Simulation summary

HSE06 hybrid DFT run on triclinic Sn3Ba8GeP8 in P1 (remark: doubtful: it includes the strain energy of another functional's geometry) finished: energy of mixing from Ba2GeP2 and Ba2SnP2 in the P21/c structure = 4.352 meV/atom